Calculated properties

At the r2SCAN+D3(BJ) level, Sb2As2TeSe5 (Cm) shows a hole effective mass m_h* harmonically averaged over directions of 0.253 m_0, a Γ-point frequency of the computational cell's topmost phonon branch of 241.5 cm^-1 and a ΔE_mix vs. C2/m SbAsTe₃ and C2/m SbAsSe₃ of 9.364 meV per atom.
According to r2SCAN meta-GGA, MgYAu2Hg2 (P-3m1) has a lowest zone-center optical phonon frequency (negative if imaginary) of 32.57 cm^-1.
According to r2SCAN+SOC, orthorhombic Rb₂LiBi intermetallic (Cmcm) has a ΔE_f of -0.54 eV/atom.
According to r2SCAN+rVV10, monoclinic PtGeS₂Se (C2/m) has an electron effective mass m* of 0.40 m_0.
According to DFT (PBEsol), HfGeO4 (C2/m) has an electron effective mass m* of 0.48 m_0.
At the r2SCAN meta-GGA level, Pd3PtAg2S6 (P-3m1) (at 16 GPa) shows a lowest zone-center optical phonon frequency (negative if imaginary) of 82.76 cm^-1.
According to DFT (PBEsol), hexagonal Ti₂InN (titanium indium nitride) (P6₃/mmc) has a ρ(300 K) of 32.2 μΩ-cm.
At the LDA+SOC level, rhombohedral Ti₃Mg₂ intermetallic (R3̄m) (biaxially strained by -1.6% in the (0001) plane) shows a calculated energy gap of 0.00 eV.
At the DFT-LDA level, Zr3N2O3 (Cmcm) shows a calculated energy gap of 2.70 eV.
At the DFT (PBEsol) level, B2 barium telluride (biaxially strained by -1% in the (001) plane) (remark: without LO-TO splitting) shows a top zone-centre optical mode of 76 cm^-1.
At the PET-MAD-S 1.6 (machine-learned potential) level, tetragonal BiZn₂Sr₂SbF₂ (P4mm) shows a volume per atom of 22.3 Å^3/atom.
At the HSE06+D3 level, hexagonal YHBrI (P6₃mc) (-1% axial strain in the [0001] direction) shows a calculated min. direct gap of 4.296 eV, an E_strain of 0.200 meV per atom and a uniaxial stress (+ tensile, − compressive) of -0.190 GPa.